First-principles data

Crystal & Symmetry & Case & Functional & Remark & Work function φ [eV] \\
\hline
tetragonal Ru$_2$TaGe(1 0 0) & I4/mmm & t$_{film}$ = 10.3 Å & r2SCAN+SOC & - & 4.55 \\
Sc$_2$MgB$_6$ & - & slab model of the (10$\bar{1}$0) surface, ~14 Å thick ({11-20} of the parent hexagonal lattice), outermost Sc replaced by Y & r2SCAN meta-GGA & doubtful & 2.82 \\
tetragonal PtRuTa$_2$(1 0 0) & I4/mmm & t$_{film}$ = 6.1 Å & GGA-PBEsol & - & 4.71 \\
AlK$_2$F$_6$ & - & slab model of the (10$\bar{1}$0) surface, about 10 Å thick, orientation given in the ordered crystal's axes, with cesium in place of the outermost potassium & HSE12 & - & 7.95 \\
LuHCl & - & neutral Cl vacancy in a sheet, 24-atom cell & DFT-LDA & doubtful & 4.03 \\
SrCaGa2 & - & (010) film, about 8 Å thick (on the ordered crystal's own axes) & TM & - & 2.79 \\
CoAl2Si2 & C2/m & (010) surface, 3.7 Å film & HISS & - & 4.66 \\
cubic AlZnAuSc(1 1 0) & F$\bar{4}$3m & t$_{film}$ = 11.4 Å & GGA-PBEsol & - & 4.25 \\
tetragonal AlCu$_2$Ta(1 1 0) & P4mm & t$_{film}$ = 8.0 Å & r2SCAN+SOC & - & 4.46 \\
Zr2NbAu & P4/mmm & (110) surface, 9.7 Å film & HSE06 hybrid DFT & - & 4.08 \\
tetragonal Mn$_4$WNb$_5$(1 0 1) & P4/mmm & t$_{film}$ = 12.0 Å & GGA-PBEsol & - & 4.17 \\
cubic Rh$_6$Hf$_2$C(1 1 1) & Fm$\bar{3}$m & t$_{film}$ = 9.2 Å & HSE12 & - & 5.17 \\
monoclinic Au$_6$RuHf$_2$(0 0 1) & C2/m & t$_{film}$ = 6.2 Å & r2SCAN meta-GGA & - & 4.77 \\
TiS2 & C2/m & sheet, 2 layers & rVV10 & - & 5.96 \\
Ta3Ru2Al & P4/mmm & (110) surface, 8.4 Å film & HSE06 hybrid DFT & - & 4.57 \\
monoclinic Ag$_2$RhF$_8$(1 0 0) & C2/m & t$_{film}$ = 14.5 Å & r2SCAN meta-GGA & doubtful & 7.19 \\